Task: estimate the r2SCAN+rVV10 result for a gain peak (mostly the umbrella of CH3 bonded to Si; the higher in wavenumber of 2 such) in the infrared difference spectrum (after less before, reacting groups only, field normal to the surface, 20 cm-1 line width) of the step SiMe3* → SiMe2* + Me* (earlier: SiMe3(NMe2) dissociates at its bond to NMe2) on bare Ru(0001) (1.0 nm² cell) (remark: not checked against measurements; the product may have lower forms).
Answer: infrared intensity gained (per cell, as that of one line of the same height) 3.2 km/mol

Q: What does r2SCAN+rVV10 give for a gain peak (mostly the O-H stretch of weakly hydrogen-bonded OH bonded to Si) in the infrared difference spectrum (after less before, reacting groups only, field normal to the surface, 20 cm-1 line width) of the step O-H* + MoO2Cl2 → O-MoO2Cl* + HCl on OH-terminated Si(111) (one OH per surface Si atom) (in-plane cell area of 1.2 nm²) (remark: not checked against measurements; an idealized termination; the product may have lower forms)?
A: The infrared intensity gained (per cell, as that of one line of the same height) is 28 km/mol.

Task: estimate the r2SCAN+rVV10 result for a gain peak (mostly the umbrella of CH3 bonded to C) in the infrared difference spectrum (after less before, reacting groups only, field normal to the surface, 20 cm-1 line width) of the step O-MoCl4* + AlEt3 → O-MoEtCl3* + AlEt2Cl (earlier: MoCl5 binds at O-H and loses Cl as HCl) on α-cristobalite SiO2(101) surface with 4.9 single silanol groups per nm² (in-plane cell area of 1.6 nm²) (remark: not checked against measurements; the product may have lower forms).
Answer: infrared intensity gained (per cell, as that of one line of the same height) 4.5 km/mol

Task: estimate the r2SCAN+rVV10 result for a gain peak (mostly the O-H stretch of OH bonded to Ga; the lower in wavenumber of 2 such) in the infrared difference spectrum (after less before, reacting groups only, field normal to the surface, 20 cm-1 line width) of the step O-H* + MoO2Cl2 → O-MoO2Cl* + HCl on (110) surface of GaAs with one OH group bonded to each outermost gallium and one hydrogen atom to each outermost arsenic (in-plane cell area of 1.4 nm²) (remark: not checked against measurements; the product may have lower forms).
Answer: infrared intensity gained (per cell, as that of one line of the same height) 8.4 km/mol

Q: What does r2SCAN+rVV10 give for a gain peak (mostly the bend of OH bonded to Al and Hf) in the infrared difference spectrum (after less before, reacting groups only, field normal to the surface, 20 cm-1 line width) of the step O-H* + Hf(NMe2)4 → O-Hf(NMe2)3* + HNMe2 on (10-10) surface of AlN with one OH group bonded to each outermost aluminum and one hydrogen atom to each outermost nitrogen (in-plane cell area of 0.9 nm²) (remark: not checked against measurements; noisy force constants; the product may have lower forms)?
A: The infrared intensity gained (per cell, as that of one line of the same height) is 44 km/mol.

Task: estimate the r2SCAN+rVV10 result for a gain peak (mostly the O-H stretch of hydrogen-bonded OH bonded to Si; the lower in wavenumber of 2 such) in the infrared difference spectrum (after less before, reacting groups only, field normal to the surface, 20 cm-1 line width) of the step O-H* + MoO2Cl2 → O-MoO2Cl* + HCl on Si0.5Ge0.5(100), with OH on each dimer's Si and H on its Ge, on alternate sides of the row (1.2 nm² cell) (remark: not checked against measurements; one random arrangement of the alloy; the product may have lower forms).
Answer: infrared intensity gained (per cell, as that of one line of the same height) 18 km/mol

Q: What does r2SCAN+rVV10 give for a gain peak (mostly the O-H stretch of OH bonded to Ga and In) in the infrared difference spectrum (after less before, reacting groups only, field normal to the surface, 20 cm-1 line width) of the step O-H* + O-HfCl3* → (O)2HfCl2* + HCl (earlier: HfCl4 binds at O-H and loses Cl as HCl) on OH-terminated amorphous InGaZnO4 (6.9 OH nm⁻²) (in-plane cell area of 1.2 nm²) (remark: not checked against measurements; one small patch, and a learned potential made the glass; the product may have lower forms)?
A: The infrared intensity gained (per cell, as that of one line of the same height) is 22 km/mol.

Task: estimate the r2SCAN+rVV10 result for a gain peak (mostly the scissor of NH2 bonded to Si) in the infrared difference spectrum (after less before, reacting groups only, field normal to the surface, 20 cm-1 line width) of the step N-H* + SiMe3(NMe2) → N-SiMe3* + HNMe2 on amorphous Si3N4 with 4.3 NH2/nm² and 4.3 NH/nm² (in-plane cell area of 1.2 nm²) (remark: not checked against measurements; one small patch, and a learned potential made the glass; the product may have lower forms).
Answer: infrared intensity gained (per cell, as that of one line of the same height) 32 km/mol

Q: What does r2SCAN+rVV10 give for a gain peak (mostly the antisymmetric deformation of CH3 bonded to C; the higher in wavenumber of 2 such) in the infrared difference spectrum (after less before, reacting groups only, field normal to the surface, 20 cm-1 line width) of the step O-H* + AlEt3 → O-AlEt2* + C2H6 on hydroxylated m-HfO2(-111) surface (OH coverage: 2.3 nm⁻² terminal, 2.3 nm⁻² bridging) (in-plane cell area of 1.3 nm²) (remark: not checked against measurements; the product may have lower forms)?
A: The infrared intensity gained (per cell, as that of one line of the same height) is 2.1 km/mol.

Task: estimate the r2SCAN+rVV10 result for a gain peak (mostly the up-and-down vibration of H bonded to three Mo) in the infrared difference spectrum (after less before, reacting groups only, field normal to the surface, 20 cm-1 line width) of the step N2H4 → NHNH2* + H* (N2H4 dissociates at a bond to H) on θ_O = 0.5 ML on Mo(110), threefold hollow sites, (2×1) (in-plane cell area of 1.1 nm²) (remark: not checked against measurements; the product may have lower forms).
Answer: infrared intensity gained (per cell, as that of one line of the same height) 1.9 km/mol

Task: estimate the r2SCAN+rVV10 result for a gain peak (mostly the Si-H stretch of SiH3 bonded to Si) in the infrared difference spectrum (after less before, reacting groups only, field normal to the surface, 20 cm-1 line width) of the step Si2H6(g) → Si2H5* + H* (at neighbouring atoms of two dimers in one row (bare Ge and bare Ge)) on bare germanium (001) surface with a 2×1 reconstruction (in-plane cell area of 2.6 nm²) (remark: not checked against measurements; the product may have lower forms).
Answer: infrared intensity gained (per cell, as that of one line of the same height) 12 km/mol

Task: estimate the r2SCAN+rVV10 result for a gain peak (mostly the rock of CH3 bonded to N; the 2nd highest in wavenumber of 4 such) in the infrared difference spectrum (after less before, reacting groups only, field normal to the surface, 20 cm-1 line width) of the step SiMe2(NMe2)2 → SiMe2(NMe2)* + NMe2* on Al2O3(0001) (α phase, bare surface) (in-plane cell area of 1.4 nm²) (remark: not checked against measurements; other bonds also changed, which the equation doesn't show; the product may have lower forms).
Answer: infrared intensity gained (per cell, as that of one line of the same height) 1.7 km/mol

Q: What does r2SCAN+rVV10 give for a gain peak (mostly the N-H stretch of NH bonded to C and two Co) in the infrared difference spectrum (after less before, reacting groups only, field normal to the surface, 20 cm-1 line width) of the step aniline → NHPh* + H* (aniline dissociates at a bond to H) on uncovered (0001) face of cobalt (in-plane cell area of 0.8 nm²) (remark: not checked against measurements; the product may have lower forms)?
A: The infrared intensity gained (per cell, as that of one line of the same height) is 1.2 km/mol.

Task: estimate the r2SCAN+rVV10 result for a gain peak (mostly the Si-H stretch of SiH3 bonded to Si) in the infrared difference spectrum (after less before, reacting groups only, field normal to the surface, 20 cm-1 line width) of the step SiH4(g) → SiH3* + H* (at the two atoms of one dimer (bare Si and bare Si)) on bare Si0.25Ge0.75(001)-2×1 (in-plane cell area of 2.5 nm²) (remark: not checked against measurements; the product may have lower forms).
Answer: infrared intensity gained (per cell, as that of one line of the same height) 24 km/mol

Q: What does r2SCAN+rVV10 give for a gain peak (mostly the C-H stretch of CH bonded to two C and Ru) in the infrared difference spectrum (after less before, reacting groups only, field normal to the surface, 20 cm-1 line width) of the step RuCp2 → Ru(C5H5)* + C5H5* on uncovered (110) face of tantalum (in-plane cell area of 1.2 nm²) (remark: not checked against measurements; the product may have lower forms)?
A: The infrared intensity gained (per cell, as that of one line of the same height) is 2.0 km/mol.

Q: What does r2SCAN+rVV10 give for a gain peak (mostly the C-H stretch of CH3 bonded to N; the 3rd highest in wavenumber of 3 such) in the infrared difference spectrum (after less before, reacting groups only, field normal to the surface, 20 cm-1 line width) of the step SiMe3(NMe2) → SiMe3* + NMe2* on bare MgO(100) surface (in-plane cell area of 1.4 nm²) (remark: not checked against measurements; the product may have lower forms)?
A: The infrared intensity gained (per cell, as that of one line of the same height) is 58 km/mol.